DFT results

## rutile TiO2 in P42/mnm, Mg on Ti's site next to a vacancy of O, charge -1, spin 1/2, about C1 symmetry, nucleus: Ti with 6 O at 1.91 to 2.03 Å, 3.53 Å from the atom with the most spin, mean of 2 alike
DD-PBE0 on HSE06 geometries results
remark: hardly checked against measurements for such a metal; the orbital term is left out, and may be large
axial ⁴⁷Ti hyperfine coupling b (A∥ = a + 2b): -0.41 MHz

## hafnium dioxide in Pca2_1, titanium on the hafnium site next to zirconium on the hafnium site, charge -1, spin 1/2, about C1 symmetry, nucleus: Ti with 7 O at 2.03 to 2.39 Å, part of the defect and with the most spin
DD-PBE0 on HSE06 geometries results
remark: transition-metal guests' couplings missed their lab check; the electron may be partly the host's own; the orbital term is left out, and may be large
axial ⁴⁷Ti hyperfine coupling b (A∥ = a + 2b): 17.6 MHz